{"compound": "Ga_i near the a-Al2O3/a-InGa3Zn2O8 interface", "system": "6.7 Å into the amorphous InGa3Zn2O8 from interface 1, bonded to 5 O at charge +3", "method": "TASK", "remark": "one site in one model; shallow levels aren't counted; includes a wider rearrangement of the stack; the defect moves or rebonds away from this site", "stable charge state across the a-InGa3Zn2O8 band gap [e]": 3}